Simulation summary

## ordered Mg0.75Cd0.25Te (P-43m, cubic), under +3.38% shear between [001] and [110]
PBE results
strain energy: 2.185 meV atom⁻¹
shearing stress: 0.596 GPa

## Heusler TiCo2Mn (Fm-3m), +1.2% shear strain between [110] and [001]
PET-OMat-S (machine-learned potential) results
strain energy: 0.576 meV atom⁻¹
shearing stress: 1.240 GPa